Relaxed structures from a DFT study of the aqueous equilibrium [Cr(NO3)(H2O)5]²⁺ + NO3⁻ ⇌ [Cr(NO3)2(H2O)4]⁺ + H2O; ligand, in any protonation state: nitrate

They can include metastable forms and fragments. Learned potentials proposed many of the starting structures.

A dissolved species (1 Cr, 8 H, 2 N and 10 O atoms, charge +1, quartet), relaxed in B3LYP-D4 in a continuum of water:
21
pbc="F F F"
Cr -0.269 0.171 0.28
O -0.12 -1.234 -1.095
N 0.82 -2.119 -1.27
O 1.711 -2.237 -0.425
O 0.759 -2.795 -2.284
O 1.474 0.969 -0.207
N 1.895 1.433 -1.347
O 3.092 1.643 -1.451
O 1.085 1.647 -2.255
O 0.772 -0.828 1.669
O -0.56 1.637 1.631
O -1.999 -0.681 0.846
O -1.28 1.289 -1.031
H 1.33 -1.494 1.202
H 0.251 -1.309 2.337
H -0.455 1.42 2.575
H -1.374 2.165 1.549
H -2.075 -1.646 0.738
H -2.335 -0.467 1.735
H -2.058 0.876 -1.446
H -0.663 1.559 -1.751

A dissolved species (1 Cr, 8 H, 2 N and 10 O atoms, charge +1, quartet), relaxed in B3LYP-D4 in a continuum of water:
21
pbc="F F F"
Cr 0.134 -0.283 -0.11
O -1.788 -0.056 -0.504
N -2.384 0.913 -1.138
O -1.771 1.961 -1.361
O -3.543 0.725 -1.473
O -0.321 -0.564 1.8
N -0.179 0.203 2.84
O 0.3 1.335 2.707
O -0.533 -0.251 3.915
O 0.588 -0.127 -2.06
O -0.201 -2.258 -0.354
O 2.052 -0.722 0.313
O 0.505 1.653 0.072
H -0.216 2.159 -0.37
H 0.489 1.875 1.035
H 1.136 0.63 -2.335
H 0.955 -0.916 -2.496
H 0.576 -2.83 -0.486
H -0.867 -2.526 -1.012
H 2.733 -0.282 -0.227
H 2.336 -0.641 1.242

A dissolved species (1 Cr, 8 H, 2 N and 10 O atoms, charge +1, quartet), relaxed in B3LYP-D4 in a continuum of water:
21
pbc="F F F"
Cr -0.046 0.197 0.278
O 0.178 1.404 -1.269
N 0.687 1.157 -2.442
O 0.511 1.998 -3.309
O 1.32 0.113 -2.624
O -1.131 -0.985 -0.877
N -1.381 -2.257 -0.768
O -1.136 -2.839 0.294
O -1.867 -2.812 -1.74
O -0.391 -0.866 1.934
O 1.546 -0.923 -0.157
O -1.709 1.258 0.7
O 1.114 1.42 1.384
H -0.66 -1.773 1.648
H 0.352 -0.962 2.557
H 2.349 -0.767 0.372
H 1.778 -0.772 -1.104
H -1.984 1.289 1.634
H -1.76 2.169 0.36
H 1.505 2.184 0.922
H 0.726 1.766 2.208

A dissolved species (1 Cr, 8 H, 2 N and 10 O atoms, charge +1, quartet), relaxed in B3LYP-D4 in a continuum of water:
21
pbc="F F F"
Cr -0.025 -0.004 -0.004
O 0.665 1.838 0.245
N 1.239 2.655 -0.59
O 1.413 3.802 -0.213
O 1.582 2.246 -1.705
O -0.783 -1.813 -0.261
N -0.939 -2.779 0.599
O -1.608 -3.735 0.243
O -0.41 -2.693 1.711
O 1.269 -0.4 -1.472
O -1.374 0.365 1.444
O -1.38 0.694 -1.32
O 1.305 -0.643 1.345
H 1.557 0.457 -1.87
H 0.947 -0.969 -2.194
H -1.621 1.297 1.583
H -1.185 -0.008 2.324
H -1.037 1.009 -2.176
H -2.132 0.108 -1.523
H 1.582 0.001 2.021
H 0.935 -1.427 1.812

A dissolved species with 12 outer waters (1 Cr, 32 H, 2 N and 22 O atoms, charge +1, quartet), relaxed in B3LYP-D4 in a continuum of water:
57
pbc="F F F"
Cr -0.188 -0.246 -0.687
O -1.086 0.819 -2.137
N -0.593 1.454 -3.143
O -1.365 2.147 -3.804
O 0.606 1.349 -3.417
O -1.162 -1.803 -1.534
N -0.948 -3.07 -1.471
O -0.093 -3.514 -0.687
O -1.617 -3.796 -2.195
O 0.493 -1.342 0.792
O 1.412 -0.696 -1.793
O -1.819 0.113 0.421
O 0.676 1.418 -0.021
H 0.481 -2.281 0.504
H 1.405 -1.14 1.217
H 2.317 -0.603 -1.341
H 1.423 -0.077 -2.553
H -1.624 0.182 1.407
H -2.367 0.92 0.174
H 0.118 2.249 -0.203
H 0.887 1.441 0.963
O -3.196 2.264 -0.234
H -3.895 2.561 0.368
H -3.603 2.213 -1.142
O -4.052 2.169 -2.785
H -3.171 2.117 -3.21
H -4.492 1.338 -3.022
O -1.237 0.241 2.994
H -1.904 0.645 3.568
H -1.099 -0.689 3.338
O -3.503 -2.156 0.528
H -2.959 -1.344 0.437
H -4.247 -1.895 1.092
O -0.837 -2.261 3.841
H -1.144 -2.872 3.12
H 0.113 -2.428 3.93
O 3.171 2.346 -1.03
H 2.275 2.105 -0.711
H 3.505 2.983 -0.38
O 1.159 1.435 2.564
H 1.255 2.301 2.988
H 0.293 1.062 2.872
O 3.715 -0.291 -0.643
H 3.751 0.685 -0.794
H 4.526 -0.685 -1.048
O 2.737 -0.74 1.86
H 3.237 -0.53 1.033
H 2.434 0.12 2.219
O 5.923 -1.482 -1.734
H 5.985 -1.367 -2.695
H 6.762 -1.133 -1.393
O -1.8 -3.861 1.854
H -2.434 -3.271 1.375
H -1.102 -4.038 1.202
O -0.777 3.503 -0.54
H -1.701 3.187 -0.386
H -0.646 4.242 0.073
